Calculated properties

crystal & space group & case & method & remark & result \\
\hline
anatase (TiO₂) & - & yttrium dopant on a titanium site paired with an yttrium dopant on a titanium site & r²SCAN & the host may rearrange around Y_Ti–Y_Ti(+2); the host may rearrange around Y_Ti–Y_Ti(+1) & transition level above valence band (+2/+1) 0.04 eV \\
HfV2O7 & Pa-3 & V on Hf's site & DD-RSH-CAM & - & transition level above valence band (+1/0) 1.77 eV; transition level below conduction band (+1/0) 4.31 eV; transition level above valence band (0/-1) 3.20 eV; transition level below conduction band (0/-1) 2.89 eV \\
BaAl2O(BO3)2 & R32 & Si on B's site & DD-RSH-CAM & - & transition level above valence band (+1/0) 5.32 eV; transition level below conduction band (+1/0) 3.92 eV; transition level above valence band (0/-1) 6.87 eV; transition level below conduction band (0/-1) 2.38 eV \\
InSiTe & R-3m & antimony dopant on a tellurium site & HSE06 & - & transition level above valence band (0/-1) 0.03 eV; transition level below conduction band (0/-1) 0.87 eV \\
YP₅ & P2₁/m & silicon dopant on a phosphorus site, 4f site at (0.38, 0.59, 0.05) & r2SCAN with HSE06 band edges & - & transition level above valence band (0/-1) 0.28 eV; transition level below conduction band (0/-1) 0.42 eV \\
stannite Cu₂HgSiTe₄ & I-42m & lithium dopant on a mercury site & HSE06 & - & transition level above valence band (0/-1) 0.02 eV; transition level below conduction band (0/-1) 0.82 eV \\
α-Al₂O₃ & - & yttrium dopant on an aluminum site paired with an oxygen self-interstitial & HSE06 & Y_Al–O_i(-2) is lower with its parts further apart & transition level above valence band (0/-2) 4.15 eV; transition level below conduction band (0/-2) 3.96 eV \\
Y4Si2O7S3 & I41/amd & N on O's site, site 8e at 0 0.25 0.15 & r2SCAN with HSE06 band edges & - & transition level above valence band (+1/0) 0.75 eV; transition level below conduction band (+1/0) 2.79 eV; transition level above valence band (0/-1) 0.92 eV; transition level below conduction band (0/-1) 2.61 eV \\
ZnSnP14 & Pnma & Si on P's site, site 8d at 0.02 0.58 0.85 & r2SCAN with HSE06 band edges & - & transition level above valence band (+1/0) 0.30 eV; transition level below conduction band (+1/0) 1.58 eV; transition level above valence band (0/-1) 0.59 eV; transition level below conduction band (0/-1) 1.29 eV \\
chalcopyrite CuGaTe₂ & - & magnesium dopant on a gallium site & HSE06 & - & transition level above valence band (0/-1) 0.03 eV; transition level below conduction band (0/-1) 1.37 eV \\
CuPt-ordered Ga₂AsP & - & carbon dopant on an arsenic site & r2SCAN with HSE06 band edges & - & transition level above valence band (0/-1) 0.04 eV; transition level below conduction band (0/-1) 1.81 eV \\
m-HfO₂ & - & titanium dopant on a hafnium site paired with a vacant oxygen site & HSE06 & - & transition level above valence band (-1/-2) 5.20 eV; transition level below conduction band (-1/-2) 0.49 eV \\
Ag₂InGaS₄ & I-4 & silicon dopant on a gallium site & HSE06 & - & transition level above valence band (+1/0) 1.80 eV; transition level below conduction band (+1/0) 0.03 eV \\
Bi₂₅GaO₃₉ & P1 & bismuth self-interstitial & DD-RSH-CAM & - & transition level above valence band (+3/+1) 3.06 eV; transition level below conduction band (+3/+1) 0.99 eV \\
AgZn₃InS₅ & P1 & vacant sulfur site, 1a (0.39, 0.02, 0.99) & r2SCAN with HSE06 band edges & further charges may be stable & transition level above valence band (+2/0) 0.79 eV; transition level below conduction band (+2/0) 1.61 eV \\
clinopyroxene MgGeO₃ & C2/c & nitrogen dopant on an oxygen site, 8f site, fractional coordinates 0.14, 0.43, 0.6 & r2SCAN with HSE06 band edges & - & transition level above valence band (+1/0) 0.92 eV; transition level below conduction band (+1/0) 3.67 eV; transition level above valence band (0/-1) 2.23 eV; transition level below conduction band (0/-1) 2.37 eV \\